Computed values

Q: What does transition-state theory on optB88-vdW//r2SCAN+rVV10 (no better than guessing on published processes) give for the initial uptake of (cyclopentadienyl)trimethoxohafnium after the inhibitor bis(dimethylamino)dimethylsilane (100 Pa; a full layer wherever it stays) on clean (111) surface of copper in comparison with amorphous SiO₂ bearing 4.1 OH per square nanometer (precursor at 10 Pa) (remark: r2SCAN+rVV10 missed its lab check on sticking probabilities; first steps on ideal surfaces, not a film's selectivity; one patch of a glass that a learned potential made; the limits are for a further step that takes 1 s or no time; the slab has a lower form; this approach missed its lab check on selectivity; uptake on SiO2 is rough)?
A: The lower limit of log10 of the uptake rate on Cu(111) over that on SiO2 (150 °C) is 1.1, the lower limit of log10 of the uptake rate on Cu(111) over that on SiO2 (250 °C) is -1.0, the lower limit of log10 of the uptake rate on Cu(111) over that on SiO2 (350 °C) is -2.5, the upper limit of log10 of the uptake rate on Cu(111) over that on SiO2 (150 °C) is 2.7, the upper limit of log10 of the uptake rate on Cu(111) over that on SiO2 (250 °C) is 2.6 and the upper limit of log10 of the uptake rate on Cu(111) over that on SiO2 (350 °C) is 2.5.